{"formula": "[Ti(C3H5O3)(OH)(H2O)3]2+ in water", "case": "distorted octahedral, singlet, ligand bound by 1 alcohol O and 1 carboxyl O, protonated at carboxyl O; ligand, in any protonation state: L-lactate", "xc": "B3LYP-D4/C-PCM with no outer waters", "interatomic distance between Ti and the ligand's alcohol O [angstrom]": 1.798, "length of the bond between Ti and the carboxyl O of the ligand [angstrom]": 2.169, "r(Ti-OH) [angstrom]": 1.754, "shortest Ti–Ow bond distance [angstrom]": 2.066, "largest Ti–Ow bond distance [angstrom]": 2.089}